Calculated properties

| formula | space group | case | method | remark | result | observed |
|---|---|---|---|---|---|---|
| YNbC2 | R-3m | - | DFT-PBEsol | - | density of states at the Fermi level 0.177 states/eV per atom; average v_F 5.174 10⁵ m/s | - |
| Zn6PAs3 | R-3m | - | DFT-r2SCAN | - | density of states at the Fermi level 0.136 states/eV per atom | - |
| rhombohedral WLiO2 | R-3m, no. 166 | - | r2SCAN+rVV10 | - | density of states at the Fermi level 0.202 states/eV per atom; average v_F 8.477 10⁵ m/s | - |
| L12 Ni3Mn | Pm-3m, no. 221 | -0.5% biaxial strain parallel to (111) | DFT-PBE | - | density of states at the Fermi level 0.947 states/eV per atom; average v_F 2.542 10⁵ m/s; spin polarisation near the Fermi level 4.45 %; maximum local spin moment 2.992 Bohr magnetons | unstrained Ni3Mn (Pm-3m): ordered moment = 3.2 μB (for Mn, ordered alloy) |
| orthorhombic ZrHfN | Cmmm, no. 65 | - | LAK | - | density of states at the Fermi level 0.399 states/eV per atom | - |
| tetragonal VZrC2 | P4/mmm, no. 123 | -1.5% biaxial strain parallel to (001) | DFT-PBEsol | - | density of states at the Fermi level 0.472 states/eV per atom; average v_F 4.016 10⁵ m/s; strain-induced change in total energy 9.912 meV atom⁻¹; avg. in-plane stress (+ = tension) -9.850 GPa | - |
| rhombohedral NbSeTe | R3m, no. 160 | - | DFT (LDA) | - | density of states at the Fermi level 0.928 states/eV per atom; average v_F 2.771 10⁵ m/s | - |
| hexagonal CuBa2Te3 | P-6, no. 174 | P = 2 GPa | PBE+D3(BJ) | doubtful | density of states at the Fermi level 1.357 states/eV per atom | - |
| rhombohedral NbSc2SrO6 | R32, no. 155 | - | BLYP | - | density of states at the Fermi level 0.526 states/eV per atom | - |
| orthorhombic CoB | Cmcm, no. 63 | - | r2SCAN+rVV10 | - | density of states at the Fermi level 0.325 states/eV per atom; average v_F 3.275 10⁵ m/s | - |
| Lu3ScAg4 | Im-3m | on the lattice of ScCd3Ag4 | DFT-PBEsol | - | density of states at the Fermi level 0.580 states/eV per atom | - |
| tetragonal VZrSr2O6 | P4/mmm, no. 123 | - | DFT-PBE | - | density of states at the Fermi level 0.261 states/eV per atom; spin polarisation near the Fermi level 99.99 %; modulus of rigidity (Hill average) 93.12 GPa; Young's modulus (Voigt–Reuss–Hill average) 234.6 GPa; C11 290.7 GPa; C12 112.6 GPa | - |
| monoclinic NiPt5Ge2Si2 | Cm, no. 8 | - | DFT-PBEsol | - | density of states at the Fermi level 0.385 states/eV per atom | - |
| trigonal ZnPtGe2 | P-3m1, no. 164 | - | PBEsol+SOC | - | density of states at the Fermi level 0.415 states/eV per atom; average v_F 7.664 10⁵ m/s | - |
| TlAuNBi | R3m | at 3 GPa | DFT-PBE | - | density of states at the Fermi level 0.663 states/eV per atom; average v_F 6.824 10⁵ m/s | - |
| trigonal MoTaCN | P3m1, no. 156 | - | optB86b-vdW | - | density of states at the Fermi level 0.249 states/eV per atom; average v_F 3.494 10⁵ m/s | - |
| tetragonal Y6SiC2Pb | P4/mmm, no. 123 | - | DFT-PBE | - | density of states at the Fermi level 0.424 states/eV per atom | - |
| B1 AlP | - | - | PBE+D3(BJ) | - | density of states at the Fermi level 0.329 states/eV per atom; average v_F 6.460 10⁵ m/s; modulus of rigidity (Hill average) 55.91 GPa; Young's modulus (Voigt–Reuss–Hill average) 143.3 GPa; total energy per atom referenced to the wurtzite (B4) structure 203.3 meV atom⁻¹; isotropic Poisson ratio (VRH) 0.282 | - |
| rhombohedral V2CO | R-3m, no. 166 | P = 6 GPa | WC | - | density of states at the Fermi level 0.499 states/eV per atom; average v_F 4.382 10⁵ m/s | - |
| orthorhombic HgAuGe8 | C222, no. 21 | - | AM05 | doubtful | density of states at the Fermi level 0.346 states/eV per atom | - |
| cubic Mo | Im-3m, no. 229 | - | DFT-PBE | - | density of states at the Fermi level 0.623 states/eV per atom; average v_F 7.730 10⁵ m/s | - |
| monoclinic TiGeSe4 | P2/m, no. 10 | fixed TiSnSe4 cell | rVV10 | - | density of states at the Fermi level 0.442 states/eV per atom | - |
| cubic W | Fm-3m, no. 225 | - | DFT-PBEsol | - | density of states at the Fermi level 1.363 states/eV per atom | - |
| CoFe | Cmm2 | +1.5% biaxial strain in the (010) plane | WC | - | density of states at the Fermi level 1.004 states/eV per atom; spin polarisation near the Fermi level -65.34 %; maximum local spin moment 2.578 Bohr magnetons | unstrained CoFe (Pm-3m): ordered moment = 2.9 μB (for Fe, ordered alloy, neutron diffraction and magnetometer) |
| orthorhombic NiPtGeSi | Pmn2_1, no. 31 | [100], [010] shear strain component = +2.25% | DFT-r2SCAN | - | density of states at the Fermi level 0.287 states/eV per atom | - |
| Au2ZnSnTe4 | I-42m | +1.12% shear strain between [110] and [001] | DFT-r2SCAN | - | density of states at the Fermi level 0.135 states/eV per atom | - |
| hexagonal MoZrP | P-62m, no. 189 | +0.8% biaxial strain parallel to (0001) | DFT-PBE | - | density of states at the Fermi level 0.429 states/eV per atom | - |
| rhombohedral InTlNP | R3m, no. 160 | - | PBE+D3(BJ) | - | density of states at the Fermi level 0.193 states/eV per atom | - |
| rhombohedral NbScC2 | R-3m, no. 166 | +0.5% biaxial strain parallel to (0001) | AM05 | - | density of states at the Fermi level 0.164 states/eV per atom; average v_F 5.314 10⁵ m/s | - |
| tetragonal Ti2CN | P4/mmm, no. 123 | -1% axial strain in the [100] direction | DFT-PBE | - | density of states at the Fermi level 0.316 states/eV per atom; average v_F 5.973 10⁵ m/s; strain-induced change in total energy 1.418 meV atom⁻¹; uniaxial normal stress (compression negative) -4.786 GPa | - |
| cubic TiTaCa2O6 | Fm-3m, no. 225 | fixed Sr2TaTiO6 cell | DFT-r2SCAN | - | density of states at the Fermi level 0.220 states/eV per atom | - |
| orthorhombic MoCr2CN2 | Amm2, no. 38 | - | DFT-PBE | - | density of states at the Fermi level 0.612 states/eV per atom | - |